{"formula": "Ga₇AlAs₈", "sg": "F4̄3m", "case": "Cr-on-Ga substitution (CrGa), alloy with ordered site occupancy, 4a crystallographic site with 4 adjacent arsenic atoms, 2.46 Å away on average", "xc": "r²SCAN", "nearest-neighbour Cr–As distance, charge state +1 [Å]": 2.41, "Cr dopant offset from the lattice site at q = +1 [Å]": 0.03, "nearest-neighbour Cr–As distance, charge state 0 [Å]": 2.45, "Cr dopant offset from the lattice site at q = 0 [Å]": 0.02, "nearest-neighbour Cr–As distance, charge state -1 [Å]": 2.46, "Cr dopant offset from the lattice site at q = -1 [Å]": 0.01}